First-principles data

Compound  System  Theory  Remark  log₁₀ of the uptake-rate ratio of TiN(100) to Si3N4 at 150 °C  log₁₀ of the uptake-rate ratio of TiN(100) to Si3N4 at 250 °C
clean TiN(100) slab versus an a-Si3N4 slab with mixed termination (4.3 NH2 + 4.3 NH per nm²)  initial uptake of bis(ethylcyclopentadienyl)ruthenium after the inhibitor trimethoxy(phenyl)silane (100 Pa; a layer with a one-molecule gap in each cell wherever it stays), precursor pressure at the surface 10 Pa  transition-state theory on r²SCAN+rVV10 (no better than guessing on published processes)  this method missed its lab check on sticking probabilities; first steps on ideal surfaces, not a film's selectivity; one patch of a glass that a learned potential made; the slab has a lower form; this approach missed its lab check on selectivity; uptake on Si3N4 is rough; uptake on TiN(100) is rough  22.3  18.1